Simulation summary

rev-vdW-DF2 predicts that a MoSSe homobilayer with atomic sequence S-Mo-Se-Se-Mo-S from the bottom, on the sliding pathway from AbA BcB to AbA CaC (out-of-plane pressure of 4 GPa, stacking labeled bottom to top, anions in uppercase) (remark: not checked against measurements; sensitive to the choice of valence shells) has an E_DW (shear wall, FK model) of 1.434 eV/nm, an E_DW (tensile wall, FK model) of 2.300 eV/nm and a Frenkel–Kontorova width of a tensile-type domain wall of 3.95 nm.